{"formula": "Ba3LaO4", "sg": "C2/m", "case": "neutral O vacancy (next to 5 Ba and 1 La), 32-atom cell", "xc": "r²SCAN", "mean outward NN displacement Δr around the defect [Å]": 0.089, "maximum host-atom displacement Δr_max [Å]": 0.123}
{"formula": "rhombohedral C2 Cu1 N1 Zr4", "sg": "R-3m, no. 166", "case": "neutral zirconium vacancy defect (3-fold site), 32-atom cell", "xc": "r²SCAN", "mean outward NN displacement Δr around the defect [Å]": 0.070, "maximum host-atom displacement Δr_max [Å]": 0.503}
{"formula": "rhombohedral Ba2 Ge1 Ni1", "sg": "R3m, no. 160", "case": "neutral nickel vacancy defect, 28-atom cell", "xc": "r²SCAN", "mean outward NN displacement Δr around the defect [Å]": 0.246, "maximum host-atom displacement Δr_max [Å]": 0.246}
{"formula": "trigonal ordered Hf0.75Ti0.25SeTe", "sg": "P3m1, no. 156", "case": "neutral hafnium-on-tellurium antisite (site 4 of 4), 36-atom cell", "xc": "r²SCAN+D3(BJ)", "mean outward NN displacement Δr around the defect [Å]": -0.200, "maximum host-atom displacement Δr_max [Å]": 0.285}
{"formula": "trigonal C4 Hf5 N2 Ta1", "sg": "P-3m1, no. 164", "case": "neutral nitrogen vacancy defect, 36-atom cell", "xc": "r²SCAN", "mean outward NN displacement Δr around the defect [Å]": 0.067, "maximum host-atom displacement Δr_max [Å]": 0.082}
{"formula": "triclinic Ga9 Sr1 Zn3", "sg": "P-1, no. 2", "case": "neutral gallium vacancy defect (12-fold site), 26-atom cell", "xc": "r²SCAN", "remark": "doubtful: a label or description may not fit the structure that was computed", "mean outward NN displacement Δr around the defect [Å]": -0.286, "maximum host-atom displacement Δr_max [Å]": 2.718}
{"formula": "tetragonal Ge11 Si1", "sg": "P-4m2, no. 115", "case": "neutral silicon vacancy defect, 48-atom cell", "xc": "r²SCAN", "mean outward NN displacement Δr around the defect [Å]": -0.171, "maximum host-atom displacement Δr_max [Å]": 0.197}
{"formula": "Ba2SnBiO6", "sg": "Fm-3m", "case": "neutral Sn vacancy, 40-atom cell", "xc": "r²SCAN", "mean outward NN displacement Δr around the defect [Å]": 0.214, "maximum host-atom displacement Δr_max [Å]": 0.214}
{"formula": "cubic Ni1 O6 Os1 Tl2", "sg": "Fm-3m, no. 225", "case": "neutral oxygen vacancy defect, 40-atom cell", "xc": "r²SCAN", "remark": "not the ground state", "mean outward NN displacement Δr around the defect [Å]": 0.127, "maximum host-atom displacement Δr_max [Å]": 0.187}
{"formula": "triclinic Ag8 Ba3 Ga3", "sg": "P-1, no. 2", "case": "neutral barium vacancy defect (18-fold site), 28-atom cell", "xc": "r²SCAN", "mean outward NN displacement Δr around the defect [Å]": -0.096, "maximum host-atom displacement Δr_max [Å]": 0.612}
{"formula": "hexagonal Mo1 Se2 Te4 W2", "sg": "P-6m2, no. 187", "case": "neutral tungsten-on-tellurium antisite (site 2 of 2), 36-atom cell", "xc": "r²SCAN+rVV10", "mean outward NN displacement Δr around the defect [Å]": -0.311, "maximum host-atom displacement Δr_max [Å]": 0.312}
{"formula": "tetragonal Mo1 Nb2 Ru1", "sg": "P4/mmm, no. 123", "case": "neutral niobium vacancy defect, 32-atom cell", "xc": "r²SCAN", "mean outward NN displacement Δr around the defect [Å]": 0.014, "maximum host-atom displacement Δr_max [Å]": 0.072}